Calculated properties

## V5Pb in Cmmm, #65
SOGGA results
ΔHf: 0.14 eV per atom